We ran r2SCAN+rVV10 on the (100) surface of CuZrF6 (C2/m) (8.6 Å film) and found that its largest on-site spin moment is 0.812 μ_B.

We ran r²SCAN on RbCoBiCl$_{6}$ (P312) and found that its largest on-site spin moment is 2.656 μ_B.

When NaAl23N24 (R3) is calculated with LDA, the largest on-site spin moment is 0.526 μ_B.

When NaTbS2 (R-3m) is calculated with r²SCAN, the largest on-site spin moment is 5.810 μ_B.

We ran PBEsol on Ba2CuGe2O7 (P-421m) and found that its largest on-site spin moment is 0.607 μ_B.

When Mg$_{2}$VBr$_{6}$ (C2/m) is calculated with TASK, the largest on-site spin moment is 2.787 μ_B.

When the (100) surface plane of Eu$_{2}$CN$_{2}$Cl$_{2}$ (C2/m) (d$_{slab}$ = 14.2 Å) is calculated with HSE06, the largest on-site spin moment is 6.862 μ_B.

When the (001) surface plane of CrBr$_{2}$ (chromium dibromide) (P4$_{2}$/mnm) (d$_{slab}$ = 7.5 Å) is calculated with vdW-DF-cx, the largest on-site spin moment is 4.155 μ_B.